Mn₃CaO₄ (Pm3̄m, cubic) by r2SCAN+U → net spin moment 0.0 μ_B/atom
Fr₂SiO₃ (C2/m, monoclinic) by DFT (PBEsol) → net spin moment 0.0 μ_B/atom
ordered GeSe₀.₅S₀.₅ (Pmc2₁, orthorhombic) by r2SCAN+rVV10 → net spin moment 0.0 μ_B/atom
TiZnCu₂Te₄ (P4̄2m, tetragonal) by hybrid DFT (HSE06) → net spin moment 0.0 μ_B/atom
ordered BeSe₀.₅S₀.₅ (P4̄2c, tetragonal) by DFT (r2SCAN) → net spin moment 0.0 μ_B/atom
VRhSr₂O₆ (I4/m, tetragonal) by r2SCAN+U → net spin moment 0.0 μ_B/atom
PdMg₃P₂ (P4̄m2, tetragonal) by DFT (r2SCAN) → net spin moment 0.0 μ_B/atom
MoTiGdO₆ (Pmc2₁, orthorhombic) by r2SCAN+U (remark: the magnetic order is undecided) → net spin moment 0.0 μ_B/atom
AlNi₂Si₃ (I4̄2d, tetragonal) by DFT (r2SCAN) → net spin moment 0.0 μ_B/atom
chalcopyrite SnBeAs₂ by HSE06+D3 → net spin moment 0.0 μ_B/atom
ErSi (Pnma) by r2SCAN+rVV10 (remark: 4f moments left out) → net spin moment 0.0 μ_B/atom
BaBi2OF10 (P-1) by r2SCAN+rVV10 → net spin moment 0.0 μ_B/atom
trimagnesium dibismuthide (Mg₃Bi₂) (P4₂/nmc, tetragonal) by DFT (r2SCAN) → net spin moment 0.0 μ_B/atom
RuOs (Pmma) by DFT (r2SCAN) → net spin moment 0.0 μ_B/atom
Cs5OsTa4OF29 (P1) by r2SCAN+rVV10 → net spin moment 0.0 μ_B/atom
Pa₂Si₂O₉ (Pmmn, orthorhombic) by DFT (r2SCAN) → net spin moment 0.0 μ_B/atom
Ag2Zn2Fe(PO4)3 (P21) by r2SCAN+U → net spin moment 0.0 μ_B/atom
LuScH2O2 (P-4m2) by DFT (r2SCAN) → net spin moment 0.0 μ_B/atom
half-Heusler NbIrGe (F-43m) by hybrid DFT (HSE06) → net spin moment 0.0 μ_B/atom
KCuTe4 (P212121) by DFT (r2SCAN) → net spin moment 0.0 μ_B/atom
ZnCu₂SiTe₄ (I4̄, tetragonal) by hybrid DFT (HSE06) → net spin moment 0.0 μ_B/atom
IrLaB (P2₁/c, monoclinic) by DFT (r2SCAN) → net spin moment 0.0 μ_B/atom
Si₁₁As₆H₆F₄ (P3, trigonal) by DFT (r2SCAN) → net spin moment 0.0 μ_B/atom
Ga₄NiCu₉Li₂S₁₆ (I4̄2m, tetragonal) by DFT (r2SCAN) → net spin moment 0.1 μ_B/atom
InGeTe₂ (R3̄m, rhombohedral) by r2SCAN+rVV10 → net spin moment 0.0 μ_B/atom
Zr6Ti2Re (C2/m) by DFT (r2SCAN) → net spin moment 0.0 μ_B/atom
Hg₃CuO₄ (P4̄, tetragonal) by r2SCAN+U (remark: the magnetic order is undecided) → net spin moment 0.0 μ_B/atom
wurtzite lithium fluoride by HSEsol → net spin moment 0.0 μ_B/atom
Pd₃NiO₆ (Pbam, orthorhombic) by r2SCAN+U → net spin moment 0.0 μ_B/atom
Pt₃Li₂Ge (P3̄m1, trigonal) by DFT (r2SCAN) → net spin moment 0.0 μ_B/atom
MnBi₂O₄ (P2₁/c, monoclinic) by r2SCAN+U → net spin moment 0.0 μ_B/atom
In₃AgLa₆Te₂Se₁₂ (P3, trigonal) by r2SCANh → net spin moment 0.0 μ_B/atom